1. HfC (space group Fm-3m), Os on C's site, rich limits set by the pure elements or spontaneous vacancies, ignoring other compounds: optB86b-vdW on r²SCAN geometries (remark: not checked against measurements) solution energy of Os under Hf-rich conditions, relative to bulk Os 6.38 eV, solution energy of Os under C-rich conditions, relative to bulk Os 7.80 eV
2. silver (space group Fm-3m), substitutional rhodium impurity: optB86b-vdW on r²SCAN geometries (remark: not checked against measurements) solution energy of Rh relative to bulk Rh 0.57 eV
3. divanadium nitride (space group P-31m), manganese substitutional on nitrogen, lowest-energy inequivalent site, rich limits bounded by the elemental phases or spontaneous vacancy formation, competing compounds not considered: PBEsol on r²SCAN geometries (remark: not checked against measurements) solution energy of Mn under V-rich conditions, relative to bulk Mn 2.61 eV, solution energy of Mn under N-rich conditions, relative to bulk Mn 5.99 eV
4. niobium carbide (space group Fm-3m), osmium substitutional on carbon: r2SCAN (remark: not checked against measurements) dissolution energy of Os with bulk Os and diamond as reference states 6.10 eV
5. Ir atom inserted into amorphous SiOCN containing 11% H, charge q = +1, EF − E_VBM = Eg/2, mean of the per-cell minimum-energy sites: r²SCAN+rVV10 on r²SCAN geometries (remark: not checked against measurements; the glass is a bond-switching model) E_sol (ref. bulk Ir) 3.75 eV, E_sol vs. isolated Ir atom -3.83 eV
6. Ta4N3 (space group I4/mmm), bound C–vacancy pair, with the vacancy on the N site,, most stable of the inequivalent N sites, C next to 6 Ta, N vacancy formation counted, C source CH4 → H2, removed N referenced to pure N: RPBE on rescaled r²SCAN geometries (remark: not checked against measurements) dissolution energy neglecting zero-point vibrations 1.68 eV, E_sol incl. r2SCAN ZPE 1.16 eV
7. tantalum nitride (space group P-62m), rhodium substitutional on tantalum, energetically preferred site among the inequivalent ones: optB86b-vdW on r²SCAN geometries (remark: not checked against measurements; may not be converged with the cell's size) dissolution energy of Rh with elemental bulk Rh and Ta as reference states 3.30 eV
8. TiC (space group Fm-3m), Rh on Ti's site, rich limits set by the pure elements or spontaneous vacancies, ignoring other compounds: PBEsol on r²SCAN geometries (remark: not checked against measurements) solution energy of Rh under Ti-rich conditions, relative to bulk Rh 2.50 eV, solution energy of Rh under C-rich conditions, relative to bulk Rh 1.84 eV
9. molybdenum phosphide (space group P-6m2), bound Cl–vacancy pair, with the vacancy on the Mo site,, 2 Mo and 6 P around the Cl atom, energy to form the vacancy counted, Cl2 gas as the Cl source, removed Mo placed in a pure Mo reservoir: PBEsol on rescaled r²SCAN geometries (remark: not checked against measurements) dissolution energy neglecting zero-point vibrations 4.94 eV, E_sol incl. r2SCAN ZPE 4.98 eV
10. TiN (space group Fm-3m), Y on Ti's site, rich limits set by the pure elements or spontaneous vacancies, ignoring other compounds: RPBE on r²SCAN geometries (remark: not checked against measurements) solution energy of Y under Ti-rich conditions, relative to bulk Y 0.43 eV, solution energy of Y under N-rich conditions, relative to bulk Y -1.33 eV
11. interstitially incorporated Zn in amorphous MoN, initially placed in the largest voids and relaxed, averaged over sites: PBEsol on r²SCAN geometries (remark: not checked against measurements; a learned potential made the glass) E_sol (ref. bulk Zn) 0.66 eV
12. interstitially incorporated Pt in amorphous HfO2, charge q = +3, EF − E_VBM = Eg/2, mean of the per-cell minimum-energy sites: r2SCAN (remark: not checked against measurements; a learned potential made the glass) E_sol (ref. bulk Pt) 4.61 eV, E_sol vs. isolated Pt atom -1.06 eV
13. vanadium aluminum carbide (space group P6_3/mmc), iron substitutional on carbon: optB86b-vdW on r²SCAN geometries (remark: not checked against measurements) dissolution energy of Fe with bulk Fe and diamond as reference states 4.45 eV
14. tantalum disilicide (space group P6_222), hafnium substitutional on silicon: PBEsol on r²SCAN geometries (remark: not checked against measurements) dissolution energy of Hf with elemental bulk Hf and Si as reference states 1.95 eV
15. interstitially incorporated P in amorphous Ti37Al27C36, initially placed in the largest voids and relaxed, averaged over sites: PBEsol on r²SCAN geometries (remark: not checked against measurements; a learned potential made the glass; an estimate, as the glass settled further at some sites) E_sol (ref. bulk P) -0.64 eV
16. diniobium nitride (space group P-31m), bound Cl–vacancy pair, with the vacancy on the Nb site,, 5 Nb and 4 N around the Cl atom, energy to form the vacancy counted, Cl2 gas as the Cl source, removed Nb placed in a pure Nb reservoir: r2SCAN (remark: not checked against measurements) dissolution energy neglecting zero-point vibrations 2.80 eV, solution energy E_sol including zero-point energy 2.83 eV
17. interstitially incorporated Ni in amorphous MgSiO3, charge q = +1, EF − E_VBM = Eg/2, mean of the per-cell minimum-energy sites: r²SCAN+rVV10 on r²SCAN geometries (remark: not checked against measurements; a learned potential made the glass; the glass settled further in some cells) E_sol (ref. bulk Ni) 1.20 eV, E_sol vs. isolated Ni atom -3.64 eV
18. extra Fe atom in organosilicate glass (SiCOH) whose bridges are one-quarter CH2, charge q = -1, EF − E_VBM = Eg/2, mean of the per-cell minimum-energy sites: r2SCAN (remark: not checked against measurements; the glass is a bond-switching model) E_sol (ref. bulk Fe) 4.51 eV, E_sol vs. isolated Fe atom -0.12 eV
19. ruthenium monosilicide (space group Pm-3m), yttrium substitutional on silicon: PBEsol on r²SCAN geometries (remark: not checked against measurements) dissolution energy of Y with elemental bulk Y and Si as reference states 1.10 eV
20. tantalum carbide (space group Fm-3m), yttrium substitutional on tantalum: RPBE on r²SCAN geometries (remark: not checked against measurements) dissolution energy of Y with elemental bulk Y and Ta as reference states 0.61 eV
21. Ta2AlC (space group P6_3/mmc), indium substitutional on aluminum: PBEsol on r²SCAN geometries (remark: not checked against measurements) dissolution energy of In with elemental bulk In and Al as reference states 0.63 eV
22. cobalt disilicide (space group Fm-3m), rhodium substitutional on silicon, chemical potentials bounded by the elemental phases or spontaneous vacancy formation, competing compounds not considered: optB86b-vdW on r²SCAN geometries (remark: not checked against measurements) solution energy of Rh under Co-rich conditions, relative to bulk Rh 0.08 eV, solution energy of Rh under Si-rich conditions, relative to bulk Rh 0.75 eV
23. amorphous GeSe2, one HF molecule, at one cell's lowest site, centred 3.03 Å from the nearest atom of the undisturbed glass, closest contact H to Se 2.18 Å: rev-vdW-DF2 on r²SCAN+rVV10 geometries (remark: not checked against measurements; a learned potential made the glass) binding energy of the dissolved species in the host (free gas as zero, negative if bound) -0.48 eV
24. TiSi2 (space group Cmcm), Os on Si's site, the lowest of the inequivalent sites, rich limits set by the pure elements or spontaneous vacancies, ignoring other compounds: PBEsol on r²SCAN geometries (remark: not checked against measurements) solution energy of Os under Ti-rich conditions, relative to bulk Os -0.25 eV, solution energy of Os under Si-rich conditions, relative to bulk Os 0.76 eV